orthorhombic W2MoSi6 (Fmmm), (001) surface, film 6.8 angstroms in thickness by MACE-MPA-0 (machine-learned potential) → surface energy 1.96 J/m2
D023-ZrGa3 (I4/mmm), (100) surface, 10.0 Å film by DFT (r2SCAN) (remark: doubtful: it includes the strain energy of another functional's geometry) → surface energy 1.41 J/m2
rhombohedral BaSr4 (R-3m), (0001) surface, film 17.2 angstroms in thickness by rev-vdW-DF2 → surface energy 0.40 J/m2
hexagonal Mo3CrN4 (P-6m2), (11-20) surface, film 5.6 angstroms in thickness by DFT (PBE) (remark: doubtful) → surface energy 2.14 J/m2
galena (PbS) (Fm-3m), (001) surface, film 8.9 angstroms in thickness by DFT (PBEsol) → surface energy 0.31 J/m2
GaP, (110) surface, film 3.9 angstroms in thickness by SevenNet-0 (machine-learned potential) → surface energy 0.57 J/m2 [experiment: surface energy = 1.5 J/m² (single crystal, (110) face, indentation bend fracture)]
trigonal In3NPAs (P3m1), (11-20) surface, film 8.1 angstroms in thickness by MACE-MPA-0 (machine-learned potential) → surface energy 0.34 J/m2
Pb4SnSe5 (R-3m), (010) surface, 6.4 Å film by DFT (LDA) → surface energy 0.63 J/m2
hexagonal AgIn (P-6m2), (11-20) surface, film 7.9 angstroms in thickness by PET-MAD-S 1.6 (machine-learned potential) → surface energy 0.54 J/m2
rhombohedral Y2O3 (R-3c), (0001) surface, film 10.0 angstroms in thickness by WC (remark: doubtful: it includes the strain energy of another functional's geometry) → surface energy 1.60 J/m2 [experiment: Y2O3 (cubic, Ia-3): mean surface energy = 1.66 J/m² (surface enthalpy)]
hexagonal Mo3InTe3 (P63/m), (0001) surface, film 4.6 angstroms in thickness by DFT (LDA) (remark: doubtful: it includes the strain energy of another functional's geometry) → surface energy 1.03 J/m2
InGa2Al2Sb5 (R3m), (11-20) surface, 8.9 Å film by DFT (PBE) → surface energy 0.42 J/m2
Nb, (110) surface, film 13.8 angstroms in thickness by optB86b-vdW → surface energy 2.41 J/m2 [experiment: Nb (Im-3m): mean surface energy = 2.1 J/m² (high temperature, near melting point)]
beta-FeB, (001) surface, film 4.0 angstroms in thickness by DFT (LDA) (remark: doubtful: it includes the strain energy of another functional's geometry) → surface energy 3.41 J/m2
AgInSn (P3m1), (11-20) surface, 8.7 Å film by DFT (LDA) (remark: doubtful: it includes the strain energy of another functional's geometry) → surface energy 0.58 J/m2
orthorhombic LiTi2O4 (Imm2), (010) surface, film 10.0 angstroms in thickness by r²SCAN+D3(BJ) (remark: doubtful: it includes the strain energy of another functional's geometry) → surface energy 1.08 J/m2
epsilon-Ag3Sn (Pmmn), (100) surface, film 11.9 angstroms in thickness by PBE+D3 (remark: doubtful: it includes the strain energy of another functional's geometry) → surface energy 1.06 J/m2
tetragonal SnBi (I-4m2), (100) surface, film 9.3 angstroms in thickness by DFT (PBE) → surface energy 0.30 J/m2
ThCr2Si2-type BaNi2As2, (100) surface, film 8.2 angstroms in thickness by WC (remark: doubtful: it includes the strain energy of another functional's geometry) → surface energy 0.78 J/m2
trigonal GeS2 (P3221), (10-11) surface, film 8.0 angstroms in thickness by DFT (PBEsol) → surface energy 0.46 J/m2
monoclinic WMo2AlN4 (Cm), (010) surface, film 6.2 angstroms in thickness by DFT (r2SCAN) (remark: doubtful: it includes the strain energy of another functional's geometry) → surface energy 1.27 J/m2
MnP-type MoAs (Pnma), (001) surface, film 9.6 angstroms in thickness by DFT (PBEsol) → surface energy 2.07 J/m2
SnGeSeTe (R3m), (11-20) surface, 8.4 Å film by SevenNet-l3i5 (machine-learned potential) → surface energy 0.21 J/m2
CsCl-type CsI, (110) surface, film 16.5 angstroms in thickness by MACE-MPA-0 (machine-learned potential) → surface energy 0.14 J/m2
rhombohedral CSi3 (R3m), (11-20) surface, film 4.9 angstroms in thickness by PET-OMat-S (machine-learned potential) → surface energy 1.07 J/m2
orthorhombic Sc2InN3 (Immm), (010) surface, film 4.5 angstroms in thickness by DFT (PBE) (remark: doubtful: it includes the strain energy of another functional's geometry) → surface energy 0.94 J/m2
orthorhombic Hg5STe4 (Imm2), (100) surface, film 4.5 angstroms in thickness by DFT (PBEsol) → surface energy 0.14 J/m2
GaAs, (110) surface, film 6.1 angstroms in thickness by DFT (PBE) → surface energy 0.60 J/m2 [experiment: surface energy = 0.86 J/m² (zinc-blende, (110) face)]
orthorhombic NiB (Cmcm), (001) surface, film 5.9 angstroms in thickness by DFT (PBEsol) → surface energy 2.82 J/m2
orthorhombic WMoN2 (Imm2), (100) surface, film 4.3 angstroms in thickness by PET-MAD-S 1.6 (machine-learned potential) → surface energy 2.33 J/m2
monoclinic TiMoSi4 (P2/c), (001) surface, film 11.8 angstroms in thickness by DFT (PBE) (remark: doubtful: it includes the strain energy of another functional's geometry) → surface energy 1.78 J/m2
ScTaFe2 (Fm-3m), (110) surface, 4.3 Å film by DFT (PBEsol) (remark: doubtful) → surface energy 2.20 J/m2